cooperite (platinum(II) sulfide), rhenium-for-platinum substitution, 1 in 16 by AM05 (remark: doubtful: the cell's symmetry or starting geometry may have kept it from a lower structure) => net spin magnetic moment per cell 3.013 μB, maximum site-projected spin moment 2.037 μB
C15 TiCo₂, iron-for-cobalt substitution, 1 in 16 by optB88-vdW (remark: doubtful) => net spin magnetic moment per cell 0.631 μB
PbCd₃SSe₃ (Pmm2), antimony-for-lead substitution, 1 in 4 by r2SCAN+rVV10 => net spin magnetic moment per cell 1 μB, maximum site-projected spin moment 0.312 μB
double perovskite Ba₂MoNiO₆ (Fm3̄m), neutral lithium in an interstitial position, 40-atom cell by optPBE-vdW (remark: not the ground state) => net spin magnetic moment per cell 7.001 μB, maximum site-projected spin moment 1.441 μB
Fe3O4 (Cmcm), C substituting for O (site 2 of 3), 1 in 24 by HISS => net spin magnetic moment per cell 6 μB, maximum site-projected spin moment 4.183 μB
ordered W₀.₂₅Mo₀.₇₅S₀.₂₅Se₁.₇₅ (Pm), antimony-for-molybdenum substitution (site 1 of 3), 1 in 12 by SOGGA11 (remark: doubtful: the moment doesn't fit the electron count, so bands are partly filled on this k-mesh) => net spin magnetic moment per cell 0.776 μB, maximum site-projected spin moment 0.149 μB
LT-TiPtGe, vanadium-for-germanium substitution, 25% V by DFT (r2SCAN) (remark: doubtful: the moment doesn't fit the electron count, so bands are partly filled on this k-mesh) => net spin magnetic moment per cell 2.725 μB, maximum site-projected spin moment 2.032 μB
SiO2 (P6322), Mg substituting for Si, 25% Mg by PBEsol+SOC => net spin magnetic moment per cell 1.999 μB, maximum site-projected spin moment 0.448 μB, magnitude of the largest atomic orbital magnetic moment 0.007 μB
W₂VReS₈ (Imm2), neutral rhenium-on-sulfur antisite (site 4 of 4), 24-atom cell by DFT-PBEsol => net spin magnetic moment per cell 3 μB, maximum site-projected spin moment 2.799 μB
RbUO₃ (Pm3̄m), potassium-for-rubidium substitution, 1 in 8 by DFT (r2SCAN) => net spin magnetic moment per cell 8 μB, maximum site-projected spin moment 1.085 μB
BaZrN₂ (I4̄2d), carbon-for-nitrogen substitution, 6.25% C by DFT (r2SCAN) => net spin magnetic moment per cell 0.999 μB, maximum site-projected spin moment 0.301 μB
RbKAuP (Amm2), neutral gold vacancy, 32-atom cell by DFT (r2SCAN) (remark: doubtful: the moment doesn't fit the electron count, so bands are partly filled on this k-mesh) => net spin magnetic moment per cell 0.885 μB, maximum site-projected spin moment 0.174 μB
Ga4Se3S (P-6m2), Cd substituting for Ga (site 2 of 4), 12.5% Cd by PBEsol+D3(BJ) (remark: doubtful) => net spin magnetic moment per cell 0.208 μB, maximum site-projected spin moment 0.044 μB
sodium tetrafluoroaluminate (P2₁/m), zinc-for-aluminum substitution, 1 in 4 by PBEsol+D3(BJ) => net spin magnetic moment per cell 1 μB, maximum site-projected spin moment 0.208 μB
monoclinic lithium hexafluorovanadate(III), neutral fluorine vacancy (site 1 of 9), 60-atom cell by DFT-PBEsol => net spin magnetic moment per cell 13 μB, maximum site-projected spin moment 1.756 μB
MgCd₂Zn₄O₇ (Cm), neutral cadmium vacancy (site 2 of 2), 42-atom cell by r2SCAN+D3(BJ) => net spin magnetic moment per cell 2 μB, maximum site-projected spin moment 0.104 μB